Calculated properties

According to PBE, a sulfur-for-chlorine substitution (SCl) in cubic cesium hexachloroplatinate [Fm-3m, no. 225] (sublattice concentration 1/24) has a unit-cell parameter a of 10.60 Å, an average nearest-neighbor distance at the doped site of 2.282 Å and a volumetric strain based on volume per atom of 0.106 %.
According to PBE, trigonal selenium has a unit-cell parameter a of 4.506 Å, a lattice parameter c of 5.050 Å, a crystal density of 4.430 g/cm3, a mean distance to the closest neighbouring atom of 2.404 Å and an avg. distance from Se to its 2 NNs of 2.404 Å. Measurements on it find a = 4.36 Å (γ, hexagonal) and a density of 4.79 g/cm³ (hexagonal (metallic)).